Calculated properties

DFT (LDA) run on monoclinic Mg2Se4SnZn [C2/m] finished: calculated E_gap = 0.00 eV
DFT-r2SCAN run on orthorhombic CHf4O [Cmmm] finished: E_form = -1.30 eV/atom
r²SCAN+D3(BJ) run on monoclinic CaCuO2 [P21/m] finished: average DOS within approximately ±0.2 eV of the Fermi level = 0.229 states/eV per atom
DFT-r2SCAN run on VP4 [C2/c], +1.5% biaxial strain in the (100) plane, other dimensions held finished: average DOS within approximately ±0.2 eV of the Fermi level = 0.481 states/eV per atom, mean in-plane stress (negative in compression) = 3.854 GPa
r²SCAN+rVV10 run on monoclinic C5H5NO3S [P21/c], at 4 GPa finished: electron effective mass = 1.67 m_0
SOGGA11-X run on CsCl-type SSr, at 1.5 GPa finished: calculated E_gap = 4.38 eV; vs observed: SSr (face-centred cubic, Fm-3m) at ambient pressure: band gap = 4.3 eV
SCAN run on CGe14Si [P3m1] finished: average DOS within approximately ±0.4 eV of the Fermi level = 0.071 states/eV per atom
DFT-HSE06 run on tetragonal CdHgS4Zn2 [I-4] finished: D_calc = 5.243 g/cm^3, mean nearest-neighbor separation = 2.405 Å, length of lattice vector a = 5.685 Å, cell parameter along the c axis = 11.21 Å, mean distance d_avg of the 4 nearest atoms from the S site = 2.454 Å